Calculated properties

| Crystal | System | Functional | Remark | Activation barrier from the adsorbed state [eV] |
|---|---|---|---|---|
| clean TiN(100) | reaction Mo(CO)6 → Mo(CO)5* + CO* at a full inhibitor layer of pyridine (bound by pyridine → C5H4N* + ½ H2; 4.5 per nm²), slab cell with a surface area of 1.78 nm² | rev-vdW-DF2//r²SCAN+rVV10 | not checked against measurements; from a constrained structure, not a true saddle; its electronic state is in doubt; the inhibitors move aside, over an unknown barrier | 4.54 |